Calculated properties

- 2H-AlN, nearest-neighbor B_{Al}–B_{Al} pair, charge -1, spin 1/2, about C1 symmetry, nucleus: Al with 4 N at 1.90 to 1.96 Å, 3.06 Å from the atom with the most spin: HSE (remark: this charge is never the stable one) quadrupole coupling eQVzz/h of ²⁷Al 4.16 MHz, field-gradient asymmetry η 0.44, net spin on the atom (in its Voronoi cell) 0.016 electrons, net s spin on the atom (in its PAW sphere) 0.003 electrons, net p spin on the atom (in its PAW sphere) 0.004 electrons, net d spin on the atom (in its PAW sphere) 0.002 electrons